First-principles data

DFT-r2SCAN gives KPrP4O12 [C2/c] a mean Bader basin volume V$_{Bader}$ of K of 21.1 Å3, a mean Bader basin volume V$_{Bader}$ of Pr of 16.6 Å3, a mean Bader basin volume V$_{Bader}$ of P of 2.9 Å3 and a mean Bader basin volume V$_{Bader}$ of O of 16.6 Å3. DFT-r2SCAN gives the Y-Rh-Ir-Ga compound Y$_{2}$RhIrGa [Imm2] an ε″ (interband, 3 eV) of 17 and an ε″ (interband, 5 eV) of 7.3.